Simulation summary

Cu (Fm-3m), (111) cleavage through a layer of interstitial H, hydrogen sheet concentration 18.09/nm², equivalent to 1 in each primitive planar cell, neutral supercell, split at an interlayer distance of 2.06 Å | RPBE on rescaled r2SCAN geometries (remark: not checked against measurements) | W_sep(with H) − W_sep(pure) per H atom for rigid cleavage: -0.25 eV | σ_max of the rigid traction–separation curve (estimated at the r²SCAN peak position): 13.8 GPa | relative shift of the maximum traction from the pure-crystal value, estimated at the opening of maximum traction in r2SCAN: -20.1 %